rev-vdW-DF2 gives N-site C (C_N) (next to 2 Ga and 4 Sc) in orthorhombic GaInN4Sc2 (Pmmm) (1 in 16) (remark: doubtful: it includes the strain energy of another functional's geometry) a ΔE_sub of 3.86 eV.
PBEsol predicts that monoclinic Pb6SSe3Te2 (C2/m) has an enthalpy of mixing ΔH_mix from the C2/m end members Pb6STe5 and Pb6SSe5 of 2.369 meV/atom.
HSEsol gives a neutral O-site vacancy (V_O) in orthorhombic AgKO2 (Pmmm) (32-atom cell) a calculated largest energy gap near the Fermi level of 1.337 eV and a calculated highest occupied to lowest unoccupied eigenvalue gap of 1.337 eV.
HSE06 predicts that the (100) surface of K4H3F (I4/mmm) (11.0 Å film) has a calculated Eg^dir of 3.954 eV.
WC predicts that a neutral Bi-site vacancy (V_Bi) in anti-ThCr2Si2-type BiLa2O2 (25-atom cell) has a DOS within ~0.4 eV of EF of 0.219 states/eV per atom.
r²SCAN predicts that tetragonal Al2CoCuRu2(110) surface (P4/mmm) (6.1 Å film) has a spin polarization near EF of -34.56 % and a largest single-site spin moment (m_max) of 1.167 μ_B.
PBEsol gives tetragonal IrNb2Pd(110) surface (P4/mmm) (7.9 Å film) a calculated bandgap of 0.00 eV.
PBEsol gives orthorhombic Pt2Ta(001) surface (Immm) (12.7 Å film) a surface energy γ of 2.63 J/m2.
WC predicts that the (11-20) surface of Ba2BiI (R-3m) (12.6 Å film) has a calculated Eg^dir of 0.665 eV.
r²SCAN gives hexagonal AsLaNZn(11-20) surface (P63mc) (10.0 Å film) a workfunction of 4.17 eV.
LDA gives a sheet of monoclinic GeSe10Sn4 (C2/m) (1 layer) an ionization potential (IP) of 5.99 eV.
r²SCAN+rVV10 predicts that a neutral O vacancy (5-fold site) in La2NiZnO6 (C2/m) (40-atom cell) has a net magnetic moment of the simulation cell (spin only) of 2 μ_B and a largest single-site spin moment (m_max) of 0.711 μ_B.
r²SCAN predicts that hexagonal Ag3InZn3(0001) surface (P63/m) (11.6 Å film) has a DOS within ~0.2 eV of EF of 0.262 states/eV per atom.
TASK gives tetragonal Cl4Cs2I2Te (I4/mmm) a calculated bandgap of 2.43 eV.
HISS gives Zr-site Hf (Hf_Zr) in monoclinic MgZr2 (C2/m) (1 in 24) a DOS within ~0.4 eV of EF of 0.431 states/eV per atom.
SevenNet-0+D3(BJ) (machine-learned potential) predicts that cubic AsRhTe(001) surface (P213) (9.2 Å film) has a surface energy γ of 1.06 J/m2.
PBEsol gives a neutral Ge vacancy in YLuGe2O7 (C2) (33-atom cell) a net magnetic moment of the simulation cell (spin only) of 4 μ_B and a largest single-site spin moment (m_max) of 0.923 μ_B.
r²SCAN gives Ti3Ru (P4/mmm) a lattice constant a of 3.064 Å, a unit-cell parameter c of 6.724 Å, a crystallographic density Dx of 6.437 g/cm3, an average nearest-neighbor distance ⟨dNN⟩ of 2.694 Å and a shortest nearest-neighbor distance of 2.642 Å.
HLE17 predicts that trigonal CoCuH6K2 (P-3m1) (remark: doubtful) has a hole effective mass (harmonic mean over directions) of 2.177 m0.
SevenNet-l3i5 (machine-learned potential) gives Sb-site Cd (Cd_Sb) in a sheet of SbScSe3 (1 in 4) a ΔE_sub of -0.41 eV.
r²SCAN predicts that In-site Si (Si_In) in rhombohedral CrInO6Sr3 (R-3c) (1 in 4) (remark: not the ground state) has a lattice constant a of 9.709 Å, a unit-cell parameter c of 11.06 Å, a doped-site bond distance d_avg, averaged over the 6 nearest neighbours of 1.867 Å and a ΔV_atom/V_atom of -0.522 %.
r²SCAN+D4 predicts that Ga2AlN2As (Imm2) has a DOS within ~0.4 eV of EF of 0.077 states/eV per atom.
r²SCAN+D3(BJ)-ATM predicts that Sn2OFBr (Cmme) has a hole effective mass (harmonic mean over directions) of 1.427 m0.
r²SCAN predicts that Cd substituting for Ru in L12 NbRu3 (Pm-3m) (1 in 24) has a lattice constant a of 3.884 Å, a doped-site bond distance d_avg, averaged over the 12 nearest neighbours of 2.810 Å and a ΔV_atom/V_atom of 0.981 %.
r²SCAN gives tetragonal AgCu3(110) surface (P4/mmm) (9.5 Å film) a surface energy γ of 1.40 J/m2.
PBEsol gives tetragonal Ca4In5Y(110) surface (P4/mmm) (5.4 Å film) a DOS within ~0.2 eV of EF of 0.839 states/eV per atom.
HSE12s predicts that a (100) film of B2Ta2W (about 12 Å thick (on the ordered crystal's own axes), with Ti for the outermost Ta) has a workfunction of 3.95 eV.
r²SCAN-L gives a neutral In vacancy (site 2 of 2) in In3Ga2P5 (C2) (30-atom cell) (remark: doubtful: the moment doesn't fit the electron count, so bands are partly filled on this k-mesh) a calculated largest energy gap near the Fermi level of 0.860 eV and a calculated highest occupied to lowest unoccupied eigenvalue gap of 0.000 eV.
DD-PBE0 gives orthorhombic NaO (disodium peroxide) (Cmce) a calculated largest energy gap near the Fermi level of 7.184 eV and a calculated highest occupied to lowest unoccupied eigenvalue gap of 7.184 eV.
TM predicts that Si substituting for Al (next to 1 As and 3 P) in Al3B2P4As (Cm) (1 in 21) (remark: doubtful: it includes the strain energy of another functional's geometry) has a ΔE_sub of 1.03 eV.
mBEEF gives orthorhombic Ag2SiTe3(010) surface (Imm2) (19.4 Å film) (remark: doubtful: it includes the strain energy of another functional's geometry) a surface energy γ of 0.14 J/m2.
PBEsol predicts that K2HfH6 (P-62m) has a θD from elastic constants of 359.7 K.